## tetragonal Ba1 O6 Pb1 Sn2 (space group P4/mmm), -0.8% strain applied along the [110] axis
r²SCAN+rVV10 results
strain-induced change in total energy: 0.759 meV atom⁻¹
uniaxial stress (+ tensile, − compressive): -2.050 GPa